{"compound": "monoclinic HfO2", "space_group": "P21/c", "system": "Ag on Hf's site, charge +2, spin 1/2, about C1 symmetry, nucleus: Ag with 6 O at 1.95 to 2.10 Å, part of the defect, 2.84 Å from the atom with the most spin", "method": "HSE06", "spin-up minus spin-down electron count in the atom's Voronoi cell [electrons]": -0.002, "Np↑ − Np↓ in the atom's PAW sphere [electrons]": -0.001, "d-projected spin magnetization within the atom's PAW sphere [electrons]": 0.002}
{"compound": "ordered Hf0.5Zr0.5O2", "space_group": "Pc, monoclinic", "system": "C–C complex (C_O–C_O), polar orthorhombic phase, Hf and Zr in alternate (001) planes, charge -1, spin 1/2, on the O site with 2 Hf and 2 Zr at a mean 2.19 Å and the O site with 2 Hf and 2 Zr at a mean 2.19 Å, about C1 symmetry, nucleus: Hf with 6 O at 2.04 to 2.28 Å and 1 C at 2.48 Å, 3.55 Å from the atom with the most spin, mean of 2 alike", "method": "r2SCAN on HSE06 geometries", "remark": "this charge is never the stable one", "spin-up minus spin-down electron count in the atom's Voronoi cell [electrons]": 0.066}
{"compound": "diamond cubic Si", "space_group": "Fd-3m", "system": "Se on Si's site next to Zn on Si's site, charge +1, spin 1/2, about Cs symmetry, nucleus: Si with 4 Si at 2.35 to 2.36 Å, 3.8 Å from the atom with the most spin, mean of 2 alike, the higher in isotropic coupling's size of 2 such", "method": "PBEsol on HSE06 geometries", "remark": "probably depends on the cell's size", "spin-up minus spin-down electron count in the atom's Voronoi cell [electrons]": 0.016}
{"compound": "monoclinic zirconia", "space_group": "P21/c, monoclinic", "system": "Cl–Nb complex (Cl_O–Nb_Zr), charge 0, spin 1, on the O site with 3 Zr at a mean 2.09 Å, about C1 symmetry, nucleus: Nb with 6 O at 2.11 to 2.24 Å and 1 Cl at 2.36 Å, part of the defect and with the most spin", "method": "DD-PBE0 on HSE06 geometries", "spin-up minus spin-down electron count in the atom's Voronoi cell [electrons]": 1.415}
{"compound": "GaP (gallium phosphide)", "system": "Zr-on-Ga substitution (Zr_Ga), charge -1, spin 1, about Td symmetry, nucleus: Ga with 4 P at 2.36 Å, 6.69 Å from the atom with the most spin, mean of 12 alike", "method": "PBEsol on HSE06 geometries", "remark": "a mean over unlike nuclei or directions", "spin-up minus spin-down electron count in the atom's Voronoi cell [electrons]": 0.002}
{"compound": "4H-silicon carbide", "system": "Be-on-Si substitution neighboring a vanadium-on-Si substitution, 4H polytype, charge -2, spin 1/2, on the hexagonal site of Si and the quasi-cubic site of Si, about Cs symmetry, nucleus: V with 4 C at 1.85 to 2.09 Å, part of the defect and with the most spin", "method": "DD-PBE0 on HSE06 geometries", "spin-up minus spin-down electron count in the atom's Voronoi cell [electrons]": 1.006}
{"compound": "InP (indium phosphide)", "system": "Mg–P complex (Mg_In–P_In), charge 0, spin 1/2, about C1 symmetry, nucleus: In with 4 P at 2.54 to 2.61 Å, 6.46 Å from the atom with the most spin", "method": "DD-PBE0 on HSE06 geometries", "spin-up minus spin-down electron count in the atom's Voronoi cell [electrons]": 0.020}
{"compound": "alpha-quartz silica", "space_group": "P3221, trigonal", "system": "Al–Sn complex (Al_Si–Sn_Si), charge +1, spin 1, about C1 symmetry, nucleus: Sn with 4 O at 1.87 to 2.05 Å, part of the defect, 2.05 Å from the atom with the most spin", "method": "DD-PBE0 on HSE06 geometries", "remark": "HSE06, which gave the structure, may spread the hole too far", "spin-up minus spin-down electron count in the atom's Voronoi cell [electrons]": -0.006}
{"compound": "Si2N2O", "space_group": "Cmc21", "system": "B on Si's site next to P on Si's site, charge -1, spin 1/2, about C1 symmetry, nucleus: Si with 1 O at 1.63 Å and 3 N at 1.71 to 1.74 Å, 3.16 Å from the atom with the most spin", "method": "DD-PBE0 on HSE06 geometries", "remark": "this charge is never the stable one", "spin-up minus spin-down electron count in the atom's Voronoi cell [electrons]": 0.020}
{"compound": "tetragonal rutile tin dioxide", "system": "Nb–vacancy complex (Nb_Sn–Va_Sn), charge -2, spin 1/2, about C1 symmetry, nucleus: Nb with 6 O at 1.80 to 2.17 Å, part of the defect, 5.02 Å from the atom with the most spin", "method": "PBEsol on HSE06 geometries", "spin-up minus spin-down electron count in the atom's Voronoi cell [electrons]": 0.000}
{"compound": "cubic yttrium oxide", "space_group": "Ia-3, cubic", "system": "H–O complex (H_i–O_i), charge 0, spin 1/2, about C1 symmetry, nucleus: Y with 6 O at 2.25 to 2.30 Å, 4.18 Å from the atom with the most spin", "method": "r2SCAN on HSE06 geometries", "remark": "this charge is never the stable one", "spin-up minus spin-down electron count in the atom's Voronoi cell [electrons]": 0.005}
{"compound": "cubic C (carbon)", "space_group": "Fd-3m, cubic", "system": "Cd substitutional (Cd_C), charge 0, spin 1, about C3v symmetry, nucleus: C with 3 C at 1.49 Å and 1 Cd at 1.89 Å, 3.15 Å from the atom with the most spin", "method": "r2SCAN on HSE06 geometries", "spin-up minus spin-down electron count in the atom's Voronoi cell [electrons]": 0.001}